Crystal, Symmetry, Method, Remark, top zone-centre optical mode [cm^-1], lab value
YSc4N5, No. 87, GGA-PBEsol, without LO-TO splitting, 568, -
ordered In0.6Ga0.4, No. 139, PET-OMat-S (machine-learned potential), without LO-TO splitting, 115, -
CsTlClI, P4mm, GGA-PBE, without LO-TO splitting, 115, -
IrNiSi2, Pmc21, GGA-PBE, without LO-TO splitting, 422, -
ordered Hf0.6Zr0.4N, No. 71, GGA-PBEsol, without LO-TO splitting, 544, -
Ag2In5, No. 12, PET-MAD-S 1.6 (machine-learned potential), without LO-TO splitting, 133, -
SnGePI, No. 31, rev-vdW-DF2, without LO-TO splitting, 337, -
Zr2SnSiO8, No. 119, rigid-ion Morse (force field), without LO-TO splitting, 1026, -
LiGaS2, Pmn21, MACE-MPA-0+D3(BJ) (machine-learned potential), without LO-TO splitting, 462, -
PtNiGeSi, No. 31, SevenNet-0 (machine-learned potential), without LO-TO splitting, 374, -
ordered In0.5Ga0.5S, No. 31, GGA-PBEsol, without LO-TO splitting, 357, -
YSc2InN4, I-4m2, PET-OMAD-S (machine-learned potential), without LO-TO splitting, 514, -
ordered Hf0.8Ti0.2S2, No. 12, PET-OMAD-S+D3(BJ) (machine-learned potential), without LO-TO splitting, 345, -
PbSn2SSe2, No. 164, PET-OMat-S (machine-learned potential), without LO-TO splitting, 184, -
BiInSb4Te9, No. 8, PET-MAD-S 1.6+D3(BJ) (machine-learned potential), without LO-TO splitting, 176, -
MnFe3, No. 65, GGA-PBE, without LO-TO splitting, 317, -
TiMo2, No. 11, PET-OMat-S (machine-learned potential), without LO-TO splitting, 236, -
CoPtCu5, Cm, PET-OMat-S (machine-learned potential), without LO-TO splitting, 246, -
FeCoNi, No. 156, EAM (force field), without LO-TO splitting, 266, -
C, No. 166, rev-vdW-DF2, without LO-TO splitting, 1568, "C (diamond, Fd-3m): highest zone-centre phonon 1332 cm⁻¹ (single crystal, T2g, Raman)"
HfTa2C3, Immm, PET-OMat-S (machine-learned potential), without LO-TO splitting, 637, -
RuCuAl4, I422, PET-OMat-S (machine-learned potential), without LO-TO splitting, 363, -
CoNiAl2, No. 139, PET-OMat-S (machine-learned potential), without LO-TO splitting, 361, -
ordered Mg0.8Cd0.2S, No. 119, PET-OMAD-S+D3(BJ) (machine-learned potential), without LO-TO splitting, 411, -